DFT results

r2SCAN meta-GGA gives Co3Ni5 [P2/m] a V/N of 10.6 Å^3/atom.
r2SCANh gives the magnesium iron chromium oxide MgFeCrO4 [P4_122, no. 91] a magnetic moment of 0.29 μB/atom.
r2SCAN+rVV10 predicts that beta-NaVO3 [Pnma, no. 62] has a magnetic moment of 0.00 μB/atom.
r2SCAN meta-GGA gives a (100)-oriented ordered Ge0.5Si0.5S2 surface [P2_1/c, no. 14] an E_surf of 0.03 J m-2.